rVV10 predicts that SnGeSe4 in C2/m (+0.75% biaxial strain in the (100) plane) has a lowest optical phonon frequency at Γ (imaginary shown as negative) of 54.77 cm⁻¹.

PET-MAD-S 1.6+D3(BJ) (machine-learned potential) predicts that trigonal Cd3Zn3SeTe5 in #156 has a lowest optical phonon frequency at Γ (imaginary shown as negative) of 20.30 cm⁻¹.

SevenNet-0 (machine-learned potential) predicts that orthorhombic FeCd2 in #63 has a lowest optical phonon frequency at Γ (imaginary shown as negative) of -60.48 cm⁻¹.

GFN1-xTB (tight binding) predicts that trigonal In2AlP2As in #156 has a lowest optical phonon frequency at Γ (imaginary shown as negative) of 25.16 cm⁻¹.

PBEsol gives hexagonal LiZnP (lithium zinc phosphide) in #186 a lowest optical phonon frequency at Γ (imaginary shown as negative) of 116.4 cm⁻¹, a directionally averaged lattice thermal conductivity κL at room temperature of 5.884 W/(m·K), a κph(300 K) perpendicular to the c axis of 5.837 W/(m·K), a phonon thermal conductivity along the c-axis at room temperature of 5.979 W/(m·K) and a κl,avg (300 K, no isotope scattering) of 5.992 W/(m·K).

PBEsol gives hexagonal MgIrP in #187 a lowest optical phonon frequency at Γ (imaginary shown as negative) of 171.7 cm⁻¹.

rVV10 gives monoclinic VSeCl in #12 (constrained to the VSCl lattice) a lowest optical phonon frequency at Γ (imaginary shown as negative) of 94.55 cm⁻¹.

r²SCAN predicts that tetragonal Sn3GeO8 in #115 (ε_biax = -2% in the (110) plane) has a lowest optical phonon frequency at Γ (imaginary shown as negative) of 47.73 cm⁻¹, an average ε∞ of 3.753 and an orientationally averaged refractive index in the long-wavelength limit of 1.937.

r²SCAN gives trigonal Al3PAs2 in #156 (constrained to the Al3PSb2 lattice) a lowest optical phonon frequency at Γ (imaginary shown as negative) of 50.51 cm⁻¹.

optB88-vdW gives Ga4P2AsSb in P3m1 a lowest optical phonon frequency at Γ (imaginary shown as negative) of 48.36 cm⁻¹.

SevenNet-0 (machine-learned potential) predicts that orthorhombic HfTaNbC3 in #44 has a lowest optical phonon frequency at Γ (imaginary shown as negative) of 81.54 cm⁻¹.

PET-OMAD-S (machine-learned potential) gives Ba2AgCuS4 in C2/m (on the lattice of Sr2AgCuS4) a lowest optical phonon frequency at Γ (imaginary shown as negative) of -66.42 cm⁻¹.